Computed values

Within r²SCAN+rVV10, D019 MoCo3 is found to have a net magnetic moment μ of 0.5 μB/atom. The (1 1 0) surface plane of RhCoAl2 (space group P4/mmm) (6.2 Å slab) was studied in GGA-PBE, where its net magnetic moment μ equals 0.1 μB/atom. cubic CaRuO3 (space group Pm-3m) was studied in r²SCAN, where its net magnetic moment μ equals 0.4 μB/atom. Within PW91, the (001) surface of Ni (space group Fm-3m) (8.7 Å film) is found to have a net magnetic moment μ of 0.7 μB/atom.